HSE gives neutral Hg on the Te site (Hg_Te) in monoclinic Cd2HgSeTe2 (C2, #5) (24 atoms/cell) (remark: doubtful: the k-points may have missed a band edge, or a crossing of bands) a calculated energy separation between the highest filled and lowest empty states of 0.056 eV.
DFT-LDA predicts that BSi2P (I-42d) has a GH of 97.34 GPa, a Young's modulus E in the Hill approximation of 231.4 GPa, a C11 of 222.3 GPa, a C12 of 75.47 GPa, a C13 of 74.89 GPa and a C33 of 220.2 GPa.
MACE-MPA-0 (machine-learned potential) gives tetragonal IrPt8 (I4/mmm, #139) a ΔHf of 0.03 eV atom⁻¹.
PET-OMAD-S (machine-learned potential) predicts that GeC3 (P-4m2) has a GH of 221.0 GPa, a Young's modulus E in the Hill approximation of 517.7 GPa, a νH of 0.171, a longitudinal sound velocity vl (polycrystalline) of 10.26 km s⁻¹, a polycrystalline shear wave velocity of 6.462 km s⁻¹ and a Debye temperature ΘD from the average sound velocity of 1037 K.
r²SCAN gives an As-for-In substitution (As_In) in delafossite CuInO2 (R-3m, #166) (on 1 of 7 sublattice sites) a unit cell dimension a of 3.306 Å, a lattice parameter c of 17.38 Å, a ⟨dNN⟩ (dopant site, 6-fold coordination) of 2.159 Å and a relative change in volume per atom of -0.323 %.
OFR2 gives Ti substituting for Hf (14-fold site) in Hf3P (I-4) (8.33% Ti) a DOS within ~0.4 eV of EF of 0.701 states/eV per atom.
r2SCAN+rVV10 gives an Y-for-Sr substitution (Y_Sr) (site 3 of 3) in δ-SrSiO3 (on 1 of 6 sublattice sites) a total spin magnetic moment of the cell of 0.990 μ_B and a highest spin magnetic moment among all atomic sites of 0.150 μ_B.
HSE gives the tetragonal Pd2Au2Al(001) surface (I4/mmm, #139) (d_slab = 9.0 Å) a DOS within ~0.2 eV of EF of 0.239 states/eV per atom.
r2SCAN+D3(BJ) predicts that Bi2Sb2S3Te3 (Pm) has an average interlayer spacing of 10.16 Å.
PET-OMat-S (machine-learned potential) gives the cubic HfAuCuZn(110) surface (F-43m, #216) (d_slab = 6.7 Å) an E_surf of 1.43 J/m2.
SevenNet-0 (machine-learned potential) predicts that orthorhombic Mn2FeNiGe2 (Amm2, #38) has a mean atomic volume of 12.5 Å^3/atom.
PBEsol+D3(BJ) gives the (100) surface of BaLaS2F (P4/nmm) (4.2 Å film) an EA of 2.96 eV.
PET-MAD-S 1.6+D3(BJ) (machine-learned potential) predicts that Hf2Sn3S9Se (Cm) has a bulk modulus B0 of 36 GPa.
HSE predicts that the orthorhombic WMoIrAg(010) surface (Pmm2, #25) (d_slab = 11.2 Å) (remark: doubtful: it includes the strain energy of another functional's geometry) has an E_surf of 2.23 J/m2.
r²SCAN predicts that the orthorhombic MoPt2(001) surface (Immm, #71) (d_slab = 12.4 Å) has a DOS within ~0.2 eV of EF of 0.828 states/eV per atom.
r2SCAN+D3(BJ)-ATM gives neutral interstitial Sb (Sb_i) in rhombohedral BaCaSbBr (R-3m, #166) (32-atom supercell, elemental reference states) (remark: doubtful: it includes the strain energy of another functional's geometry) a formation enthalpy of 1.09 eV.